r2SCAN+U shifted to the HSE06 gap run on Cs2Co(SO4)2·6H2O Tutton's salt finished: onset of direct absorption at 1 per μm = 6.88 eV, computed onset above band gap = 1.75 eV, onset of direct absorption at 10 per μm = 8.61 eV, direct absorption at 589 nm = 0.00 per μm, efficiency of an ideal solar cell 0.5 μm thick by direct absorption = 0.0 %
r2SCAN+rVV10 run on Ca3GeTe4 in Pmn21 finished: electrons per atom (filled shells, Ge 4s) = 1.9, band centre from the valence band top (filled shells, Ge 4s) = -6.66 eV, electrons per atom (filled shells, Ge 4p) = 2.1, electrons per atom (filled shells, Te 5s) = 1.8, band centre from the valence band top (filled shells, Te 5s) = -10.25 eV, electrons per atom (filled shells, Te 5p) = 5.1
r2SCAN+rVV10 shifted to the HSE06 gap run on Y6RuI10 in P-1 finished: refractive index at 589 nm (at 4° from a) = 2.24, refractive index at 589 nm (at 34° from b) = 2.69, refractive index at 589 nm (at 54° from c) = 2.75
r2SCAN+rVV10 run on C6H8ClNO3 in P21/c finished: electron mass (at 2° from a) = 5.1 m_e, electron mass (along b) = 17 m_e, electron mass (at 2° from the normal to the ab plane) = 45 m_e